First-principles data

| compound | system | functional | remark | result |
|---|---|---|---|---|
| 4H-SiC(1-100) with an overlayer of SiO2 | C atom (bonded to 4 Si at 1.84 to 1.93 Å; 2.1 Å from the defect's centre; 2.9 Å into the 4H-SiC from the interface) at interstitial H (charge -1; 1.7 Å into the 4H-SiC from the interface) in a stack | PBEsol ΔSCF on HSE06 geometries | atoms' shifts narrowly missed their lab check; one small model of the interface | core-level C 1s binding-energy shift (relative to the same atom without the defect) -0.60 eV; initial-state part of the C 1s shift (relative to the same atom without the defect) -0.62 eV; final-state (screening) part of the C 1s shift (relative to the same atom without the defect) 0.02 eV |
| clean monoclinic HfO2(-111) surface | C atom (bonded to O and Co, and to O of the surface) of intact adsorbed dicobalt hexacarbonyl tert-butylacetylene, θ = 0.76 nm⁻² | r2SCAN ΔSCF on r2SCAN+rVV10 geometries | not checked against measurements; at best metastable, as a reacted form is lower; less sure, as electrons probably drifted into a level that the hole pulls down | core-level C 1s binding-energy shift (relative to C bonded to O and Co in gaseous CCTBA, a mean over 6 such atoms) -0.95 eV; final-state (screening) part of the C 1s shift (relative to C bonded to O and Co in gaseous CCTBA, a mean over 6 such atoms) -1.30 eV |
| α-cristobalite SiO2(101) with 4.9 single silanols per nm² | C atom (in C12H16HfN; bonded to 3 H and C; one of 2 alike) of the adsorbed product of the step O-Hf(MeCp)2(OMe)* + NH3 → O-Hf(MeCp)2(NH2)* + MeOH (earlier: Hf(MeCp)2Me(OMe) binds at O-H and loses Me as CH4), coverage 0.61 per nm² | HSE06 ΔSCF on r2SCAN+rVV10 geometries | not checked against measurements; the product may have lower forms | core-level C 1s binding-energy shift (relative to C bonded to 3 H and C in gaseous Hf(MeCp)2Me(OMe)) 0.33 eV |
| bare, distorted (100) surface of cubic TaN | C atom (bonded to 3 H and Pt; C-Pt 2.12 Å) of intact adsorbed Pt(MeCp)Me3, θ = 0.65 nm⁻² | PBEsol ΔSCF on r2SCAN+rVV10 geometries | not checked against measurements; the thin slab distorts; the surface is metastable, as it has a lower form; partly dissociated, with a bond stretched by over 18%; the slab is probably too thin, so it may be 0.4 eV off | core-level C 1s binding-energy shift (relative to C bonded to 3 H and Pt in gaseous Pt(MeCp)Me3, after adding the adsorbate-free surface's work function) -2.03 eV |
| clean Mo(110) surface | C atom (in C6H5S; bonded to H and 2 C, and to Mo of the surface; C-C 1.43 to 1.44 Å, C-surface Mo 2.55 Å; one of 2 alike) of reacted PhSH (split into C6H5S (on Mo) and H (on Mo)), θ = 0.89 nm⁻² | PBEsol ΔSCF on r2SCAN+rVV10 geometries | not checked against measurements; other products may be lower | core-level C 1s binding-energy shift (relative to C bonded to H and 2 C in gaseous PhSH, C-C 1.39 to 1.40 Å, after adding the adsorbate-free surface's work function) -0.85 eV |
| clean Ru(0001) surface | C atom (in C3H9Si; bonded to 3 H and Si, and to Ru of the surface; one of 2 alike) of the adsorbed product of the step SiMe3(NMe2) → SiMe3* + NMe2*, θ = 0.99 nm⁻² | RPBE ΔSCF on r2SCAN+rVV10 geometries | not checked against measurements; the product may have lower forms | core-level C 1s binding-energy shift (relative to C bonded to 3 H and Si in gaseous SiMe3(NMe2), after adding the adsorbate-free surface's work function) -0.99 eV |
| hydroxylated m-ZrO2(-111) slab with 4.5 bridge-bonded OH per nm² of surface | C atom (bonded to H, 2 C and Ru; one of 5 alike) of intact adsorbed RuCpEt(CO)2, θ = 0.75 nm⁻² | PBEsol ΔSCF on r2SCAN+rVV10 geometries | not checked against measurements | core-level C 1s binding-energy shift (relative to C bonded to H, 2 C and Ru in gaseous RuCpEt(CO)2) -0.42 eV |
| hydroxylated anatase TiO2(001), with 4.7 terminal OH per nm² | C atom (bonded to N and 2 C; C-N 1.37 Å, C-C 1.40 to 1.41 Å) of intact adsorbed benzotriazole, coverage 0.78 per nm² | r2SCAN ΔSCF on r2SCAN+rVV10 geometries | not checked against measurements; the real surface's full reconstruction is left out | core-level C 1s binding-energy shift (relative to C bonded to N and 2 C in gaseous benzotriazole, 1.38, 1.40 and 1.41 Å from its heavy neighbours) 0.07 eV; initial-state part of the C 1s shift (relative to C bonded to N and 2 C in gaseous benzotriazole, 1.38, 1.40 and 1.41 Å from its heavy neighbours) 1.18 eV; final-state (screening) part of the C 1s shift (relative to C bonded to N and 2 C in gaseous benzotriazole, 1.38, 1.40 and 1.41 Å from its heavy neighbours) -1.11 eV |